Simulation summary

Within DFT-PBE, Ga2CdZn2GeO8 (Cm, #8) is found to have an electron effective mass of 0.16 m₀. Ta3S2 (Aem2) (-1.5% biaxial strain in the (100) plane) was studied in DFT-PBE, where its maximum distance from S to its first-shell neighbors equals 2.553 Å and its perpendicular strain ε_⊥ along the (100) normal equals 0.797 %. Ba2ZrSnO6 (P4/mmm) was studied in DFT-PBEsol, where its polycrystalline shear modulus in the Voigt-Reuss-Hill approximation equals 96.78 GPa, its polycrystalline Young's modulus (Hill) equals 241.1 GPa, its second-order elastic constant C11 equals 302.5 GPa, its second-order elastic constant C12 equals 82.68 GPa and its second-order elastic constant C13 equals 85.39 GPa. Ni2PdPtSi4 (Pm, #6) (under biaxial strain of +1% in the (001) plane) was studied in DFT-PBEsol, where its calculated bandgap energy equals 0.00 eV.